First-principles data

Crystal	Space group	Case	Functional	Remark	Result	lab value
monoclinic Au2GeSe3	No. 9	-	PET-MAD-S 1.6 (machine-learned potential)	-	cell volume per atom 25.1 Å³/atom	-
tetragonal ZnHg2SnTe4	No. 115	-	PET-MAD-S 1.6+D3(BJ) (machine-learned potential)	-	cell volume per atom 35.3 Å³/atom	-
cubic InCu4Co	No. 216	-	r2SCAN	doubtful: the cells may be in different spin or electronic states, so their differences needn't come from the stated change	cell volume per atom 13.1 Å³/atom	-
trigonal Pt7Co2	No. 162	-	r2SCAN+rVV10	-	net magnetic moment μ 0.72 μB/atom	-
monoclinic WSrO4	No. 13	+3% [001] uniaxial strain	PBEsol	-	reciprocal of the direction-averaged inverse hole effective mass 1.919 m₀; strain-induced change in total energy 4.794 meV/atom; uniaxial stress (+ tensile, − compressive) 3.392 GPa	-
tetragonal Cu2NiIr3	No. 99	-	PBEsol+DMFT	-	largest long-lived d-shell local moment in the paramagnetic state 0.123 Bohr magnetons; largest instantaneous d-shell magnetic moment 1.065 Bohr magnetons; quasiparticle mass renormalization 1.107	-
Ni2In-type CaH2	No. 194	unrelaxed symmetry: Cmcm	r2SCAN+D3(BJ)	-	E_f -0.65 eV atom⁻¹	CaH2 (orthorhombic, C29 type, Pnma): formation enthalpy -45.1 kcal/mol
trigonal CuYP2Se6	No. 163	-	r2SCAN+D3(BJ)	-	unit-cell parameter a 6.462 Å; c-axis lattice parameter 13.49 Å; density 4.685 g/cm^3; mean nearest-neighbour (NN) spacing 2.308 Å	-
L12 TiPt3	Pm-3m	-1% uniaxial strain along [001]	MEAM (force field)	-	strain-induced change in total energy 0.763 meV/atom; uniaxial stress (+ tensile, − compressive) -1.570 GPa	-
rhombohedral Bi4Au3AgO8	No. 166	-	PBEsol	-	incompressibility 103 GPa	-
rhombohedral AlInSc3N5	No. 160	(10-10) biaxial strain, ε = +1.5%	PBEsol	-	reciprocal of the direction-averaged inverse hole effective mass 0.632 m₀; strain-induced change in total energy 6.305 meV/atom; mean biaxial stress (tension positive) 6.213 GPa	-
trigonal AlHgCsCl6	No. 149	-	SCAN	-	cell volume per atom 32.1 Å³/atom	-
monoclinic Ag2InYBa2S2Se4	No. 12	+1.5% [100] uniaxial strain	PBEsol	-	reciprocal of the direction-averaged inverse hole effective mass 0.416 m₀; strain-induced change in total energy 0.924 meV/atom; uniaxial stress (+ tensile, − compressive) 0.806 GPa	-
tetragonal Cr2W4NbZrN4	No. 107	-1.2% [001] uniaxial strain	r2SCAN	-	cell volume per atom 11.7 Å³/atom	-
tetragonal CdKCl2Br	No. 123	-	HSE06	-	incompressibility 31 GPa	-
monoclinic Ga2IBr	No. 12	-	GW (G₀W₀@PBEsol)	-	theoretical direct gap Eg,dir 1.167 eV	-
ScAuGa	P-62m	-	HSE12s	-	theoretical band-gap energy 0.00 eV	-
cubic NiIrMo2Si2	No. 216	-	AM05	-	theoretical band-gap energy 0.00 eV	-
monoclinic In2Au6Co	No. 12	-	r2SCAN	-	cell volume per atom 17.8 Å³/atom	-
UAu2Si2	P4/nmm	-	LDA (VWN)	not the ground state	net magnetic moment μ 0.51 μB/atom	-
tetragonal CdSiN2	No. 122	-	HSE06	-	theoretical direct gap Eg,dir 3.670 eV; reciprocal of the direction-averaged inverse hole effective mass 0.974 m₀	-
rhombohedral Pd3Si4	No. 166	-	PBEsol	-	cell volume per atom 15.5 Å³/atom	-
tetragonal Ni9Fe2As	No. 123	under an applied pressure of 7.5 GPa	PBEsol	-	theoretical band-gap energy 0.00 eV	-
tetragonal Al4Fe5Ge	No. 123	-	r2SCAN	doubtful	lowest ω_opt(Γ) (< 0 if imaginary) 93.48 cm^-1	-
monoclinic Al2Mg3P4	No. 15	-	DD-PBE0	-	onset energy of strong light absorption (abs. coeff. 10/μm) 3.356 eV; spectral reflectance at 589 nm 26.42 %; real part of the complex refractive index at 589 nm 3.115; extinction coefficient k at 589 nm 0.000; real part of the complex refractive index at 193 nm 1.798; extinction coefficient k at 193 nm 2.862	-
monoclinic WMoNb2Se8	No. 6	-	r2SCAN+D3(BJ)	-	theoretical band-gap energy 0.00 eV	-
trigonal Zn4BeMgSe6	No. 156	-	r2SCAN	-	reciprocal of the direction-averaged inverse hole effective mass 0.397 m₀	-
ZrPd2Ga	P63/mmc	-	HSE06	-	theoretical band-gap energy 0.00 eV	-
rhombohedral Bi2RuNaO6	No. 146	-	PBEsol	-	cell volume per atom 13.5 Å³/atom	-
monoclinic NbVO4	No. 11	+4.5% shear deformation between [001] and [100]	HSE06	-	net magnetic moment μ 0.33 μB/atom	-
tetragonal Ni3Pt4Cr	No. 139	-	PET-OMat-S (machine-learned potential)	-	incompressibility 211 GPa	-
hexagonal AgCo7	No. 187	-	r2SCAN	-	net magnetic moment μ 1.55 μB/atom	-